DFT results

Formula & Space group & Functional & Relative energy vs. the P$\bar{6}$m2 ordering with 50% heteroatomic pairs [meV per atom] \\
\hline
AuCdSn$_2$ & #164 & PET-OMAD-S (machine-learned potential) & -34.95 \\